Computed values

Calculations on a neutral vacant Ge site (VGe) (5-fold site) in SrMg4Ge3 (P4/mmm) (32-atom supercell) with r2SCAN+SOC (remark: doubtful: the average over energy may be far from the value at the Fermi level itself, and can even change the other way) yield a density of states within about 0.4 eV of the Fermi level of 0.152 states/eV per atom.
With HSE06, we obtain for Cu2InGaO4 (P-3m1) a calculated widest gap near the Fermi level of 1.863 eV and a calculated gap between filled and empty levels of 1.863 eV.
Calculations on the (1 0 0) facet of Mn2Hg5 (P4/mbm) (9.7 Å thick film) with r2SCAN yield a density of states within about 0.2 eV of the Fermi level of 0.412 states/eV per atom, a spin polarisation near the Fermi level of -18.65 % and a largest spin moment on one atom of 4.294 μB.
With r2SCAN, we obtain for the (1 0 0) facet of FePtNi2 (I4/mmm) (5.5 Å thick film) a calculated band gap of 0.00 eV.
With vdW-DF, we obtain for a (110) surface slab of GaSnBi (thickness ≈ 12 Å) a work function of 3.87 eV.
With PBEsol, we obtain for Sr2MnO3Cl (P4/nmm) a density of states within about 0.4 eV of the Fermi level of 0.184 states/eV per atom, a spin polarisation near the Fermi level of 94.46 % and a largest spin moment on one atom of 3.249 μB.
Calculations on a neutral Ta vacancy in TaAu5 (P4/mmm) (24-atom cell) with r2SCAN yield a density of states within about 0.4 eV of the Fermi level of 0.417 states/eV per atom.
With r2SCAN, we obtain for the (1 0 0) facet of TaW6 (I4/mmm) (4.8 Å thick film) a mean distance to the nearest neighbour of 2.569 Å, a distance between the film's outermost nuclei of 3.946 Å and a shortest distance between two atoms of 2.318 Å.
Calculations on S on the Br site (SBr) (next to 1 Li) in LiSnBr3 (P-1) (sublattice concentration 1/18) with r2SCAN (remark: doubtful: a label or description may not fit the structure that was computed) yield a mean distance from the doped site to its nearest neighbour of 2.447 Å.
Calculations on In substituting for Zr (15-fold site) in Mn5Si3-type Zr5Si3 (P63/mcm) (1 in 20) with optB88-vdW (remark: doubtful: it includes the strain energy of another functional's geometry) yield a substitution energy of 1.90 eV.
With HSE06, we obtain for the (0 1 0) facet of Pb3SeTe2 (Pmmn) (6.4 Å thick film) a surface energy of 0.10 J/m².
With r2SCAN, we obtain for the (0 0 1) facet of NbCoGe (Pnma) (14.2 Å thick film) a surface energy of 2.90 J/m².
With PBEsol, we obtain for Hg on the Cu site (HgCu) (site 1 of 2) in enargite-type Cu3SbS4 (sublattice concentration 1/12) a substitution energy of 0.36 eV.
Calculations on LaNiRuGe2 (I-4m2) with r2SCAN+rVV10 yield a density of states within about 0.4 eV of the Fermi level of 0.586 states/eV per atom.
With PET-MAD-S 1.6 (machine-learned potential), we obtain for Ti4IrAu (P4/mmm) an elastic constant C44 of 105.1 GPa, a Poisson's ratio (Hill average) of 0.304, a longitudinal speed of sound in a polycrystal of 4.630 km/s, a transverse speed of sound in a polycrystal of 2.456 km/s and an elastic Debye temperature of 322.2 K.
With HSE06, we obtain for Cd3Zn3Te3SSe2 (Cm) an energy of mixing from Cd3Zn3S4Se2 and Cd3Zn3Te4Se2 in the Cm structure of 20.14 meV/atom.
Calculations on the (0 0 1) facet of RuRh4 (I4/m) (3.8 Å thick film) with HSE06 (remark: doubtful: it includes the strain energy of another functional's geometry) yield a surface energy of 2.77 J/m².
Calculations on I on the Te site (ITe) (4-fold site) in K6InTe4Cl (P6_3mc) (sublattice concentration 1/8) with PET-OMat-S+D3(BJ) (machine-learned potential) yield a substitution energy of -0.35 eV.
With PET-OMat-S (machine-learned potential), we obtain for CsZnInCl6 (P312) a shear modulus (Hill average) of 6.44 GPa, a Young's modulus (Hill average) of 17.06 GPa, an elastic constant C11 of 32.97 GPa, an elastic constant C12 of 15.71 GPa, an elastic constant C13 of 9.57 GPa and an elastic constant C33 of 18.51 GPa.
With r2SCAN+D3(BJ), we obtain for ZrMoN2 (R-3) a density of states within about 0.4 eV of the Fermi level of 0.299 states/eV per atom.
Calculations on I substituting for S in V5S4 (I4/m) (1 in 12) with mBEEF yield a density of states within about 0.4 eV of the Fermi level of 0.639 states/eV per atom.
With r2SCAN, we obtain for Te on the Hg site (TeHg) in β-HgS (F-43m) (sublattice concentration 1/16) a lattice constant a of 5.959 Å, a mean distance from the doped site to its 4 nearest neighbours of 2.836 Å and a change in volume per atom of 1.498 %.
With LDA, we obtain for the (0 0 1) facet of Ga2Al (P4/mmm) (18.4 Å thick film) a calculated band gap of 0.00 eV.
Calculations on neutral Li on the Hg site (LiHg) in Li2HgBr4 (I-42m) (vs. pure elements, 35 atoms/cell) with PBEsol yield a formation energy of -0.58 eV.